Simulation summary

Compound & Symmetry & System & Theory & Remark & Electron affinity [eV] \\
\hline
lead iodide & P3m1, No. 156 & 2D form, 4-layer & r2SCAN+rVV10 & - & 3.76 \\
KAs & P212121 & (001) surface, 11.5 Å film & HISS & - & 0.86 \\
MnPt2Se6 & - & phosphorus atom occupying a selenium lattice site (P_Se) (next to 1 Mn and 2 Pt) in a sheet, sublattice concentration 1/18 & r2SCAN+rVV10 & doubtful & 5.29 \\
Rb2HfCl6 & - & (10-11) film, about 12 Å thick ({111} on the underlying cubic axes), with Cs for the outermost Rb & HSE12 & - & 1.90 \\
Ca2PbBr6 & - & 2D form & GAM & - & 3.35 \\
ScCuOS(100) slab & P4/nmm, No. 129 & 7.2 Å thick & DFT-PBEsol & doubtful: the cells may differ in a second way, such as a distortion that only some of them made, so their differences needn't come from the stated change & 2.53 \\
SrAs(100) slab & Immm, No. 71 & 9.1 Å thick & HISS & - & 2.33 \\
MgZnSe2 & Pmn21 & (100) surface, 4.1 Å film & DFT-HSE06 & - & 3.01 \\